Calculated properties

V_O–H complex with a single H in low-density a-InGaZnO₄ (density 5.53 g/cm³), averaged over sites by r2SCAN + transition-state theory (remark: a learned potential made the glass; not checked against measurements) → log10 of the hop rate (s⁻¹) for the lowest-barrier H jump between metal atoms, charge state +1, 100 °C -4.9, log10 of the hop rate (s⁻¹) for the lowest-barrier H jump between metal atoms, charge state +1, 250 °C 0.4, log10 of the hop rate (s⁻¹) for the lowest-barrier H jump between metal atoms, charge state +1, 400 °C 3.3